Computed values

crystal	space group	case	method	result
LaBiO$_{2}$Te	I4mm, no. 107	-	r2SCAN+rVV10	magnetic moment per atom 0.0 μ_B/atom
ZnAlPSe	R3m, no. 160	-	the study of doping limits (r2SCAN+rVV10, against HSE06's band edges)	p-type Fermi-level pinning energy above the valence-band maximum 0.80 eV; n-type doping limit below the conduction band minimum 0.81 eV; minimum of the electron and hole doping limits 0.80 eV
vanadium mercury boride V$_{9}$Hg$_{2}$B$_{16}$	Immm, no. 71	-	r²SCAN	formation energy -0.7 eV per atom
intermetallic PtIn	P6$_{3}$/mmc, no. 194	(21-30) face	r²SCAN	surface energy per unit area 1.1 J m-2